First-principles data

compound & space group & theory & remark & result \\
\hline
orthorhombic Ir3Zn2Si & Cmmm, orthorhombic & r2SCAN & - & L* value 73; CIELAB a* 1; CIELAB b* (+ yellow, − blue) 0.00; C* value in CIELAB color space 1 \\
orthorhombic Ba6Sr5Mg & Immm, orthorhombic & r2SCAN & - & magnetic moment 0.04 Bohr magnetons per atom \\
monoclinic Rb3AgNi2F9 & C2/m, monoclinic & r2SCAN+U & - & mean Bader atomic volume of rubidium 22.3 Å^3; mean Bader atomic volume of silver 14.6 Å^3; mean Bader atomic volume of nickel 8.6 Å^3; mean Bader atomic volume of fluorine 13.2 Å^3 \\
tetragonal Ba4Sb2O & I4mm, tetragonal & r2SCAN + SOC & - & Eg (r2SCAN+SOC) 0.76 eV \\
orthorhombic FrPa2F11 & Ibam, orthorhombic & r2SCAN & - & ΔHf -3.92 eV atom⁻¹ \\
monoclinic C9H12INO3 & P2_1, monoclinic & r2SCAN+rVV10 & - & G 6.1 GPa; Young's modulus E 16.3 GPa; Poisson's coefficient ν 0.33; theoretical density 1.97 g/cm^3; K 15.1 GPa; elastic anisotropy (universal index) 1.8 \\
cubic LiLaPdSn & F-43m, cubic & r2SCAN & - & effective mass of electrons 0.48 m_0 \\
monoclinic Ag3RhF6 & P2_1/c, monoclinic & r2SCAN & - & elastic constant C46 -3.8 GPa \\
ZnGaAlF6 & P312 & r2SCAN & - & V/N 14.3 Å³/atom \\
stibivanite (VSb2O5) & C2/c & r2SCAN+U & - & TMF 13 K; Weiss constant θ -13 K; spin-wave bandwidth 6.5 meV; maximum magnon velocity 2.6 km/s \\
C16H48Si8 & P-1 & r2SCAN+rVV10 & - & me* (12° from c*) 9.2 m_0; effective electron mass at 11° to the a direction 18 m_0; electron effective mass m* along a direction tilted 15° from the reciprocal axis b* 34 m_0 \\
triclinic Mg2In4Ga & P1, triclinic & r2SCAN & - & density of states at the Fermi level 0.37 per eV per atom \\
tetragonal Sr11Re4O24 & I4_1/a, tetragonal & HSE06 & - & calculated minimum direct energy gap 1.16 eV \\
orthorhombic Ba4As & Fdd2, orthorhombic & r2SCAN+rVV10 & - & principal component of the electric field gradient at the arsenic site -2.08 ×10²¹ V/m²; quadrupole asymmetry parameter for arsenic 0.04; magnitude of the As quadrupole coupling constant 15.7 MHz; highest ν_NQR(As) 7.84 MHz \\
monoclinic C13H17FO2 & C2, monoclinic & r2SCAN+rVV10 & - & effective hole mass parallel to b 25 m_0 \\
orthorhombic Sc2PtAs & Amm2, orthorhombic & r2SCAN & - & bare conduction-electron plasma energy Ep 3.39 eV; minimum unscreened plasma energy over polarizations 2.40 eV; lowest plasmon energy ħω_pl 15.22 eV; solar absorptivity of the opaque material 52 %; light transmittance τv of a 10 nm layer 23 %; bandwidth of hyperbolic dispersion 0.32 eV \\
rhombohedral Na4Pa3TaN8 & R-3m, rhombohedral & r2SCAN & - & m* of holes parallel to the (001) plane 0.60 m_0; mh* along c 4.6 m_0 \\
orthorhombic AgScF4 & Cmmm, orthorhombic & r2SCAN & - & m*_DOS (electrons) 0.67 m_0; effective DOS Nc (T = 300 K) 1.4e+19 cm^-3; ΔE to next CB 0.70 eV; mh 3.7 m_0; valence band DOS mass 9.9 m_0; Nv at 300 K 7.8e+20 cm^-3 \\
La5In4Sn & P4/mmm & r2SCAN & - & 5p orbital population per In atom (occupied states) 1.9; centroid of the occupied In 5p PDOS (EF = 0) -1.47 eV; 5s orbital population per Sn atom (occupied states) 1.3; centroid of the occupied Sn 5s PDOS (EF = 0) -7.08 eV; 5p orbital population per Sn atom (occupied states) 2.7; centroid of the occupied Sn 5p PDOS (EF = 0) -1.73 eV \\
Mg5Pt2 & Ibam & r2SCAN & metallic, and in good metals electrons carry most of the heat & bulk-to-shear modulus ratio 2.78; longitudinal sound velocity 4.23 km/s; transverse acoustic velocity 2.08 km/s; average acoustic velocity 2.34 km/s; θ_Debye 265 K; κL,min 0.68 W m-1 K-1 \\
tetragonal BaPr2ZnO5 & I4/mcm, tetragonal & HSE06 & 4f levels left out & calculated minimum direct energy gap 4.71 eV \\
monoclinic La4AgAl & P2_1/m, monoclinic & r2SCAN & - & mean Bader atomic volume of lanthanum 28.6 Å^3; mean Bader atomic volume of silver 36.0 Å^3; mean Bader atomic volume of aluminum 33.9 Å^3 \\
orthorhombic TlPtUSe3 & Cmcm, orthorhombic & HSE06 & - & calculated Eg 0.00 eV \\
monoclinic CeRuSi2 & P2_1/m, monoclinic & r2SCAN & - & ΔHf -0.88 eV atom⁻¹ \\